AlCpCl2 adsorbed on Al/Cu-terminated θ-CuAl2(101); rev-vdW-DF2; length of the longest Al-Cl bond within the adsorbed species: 2.32 angstrom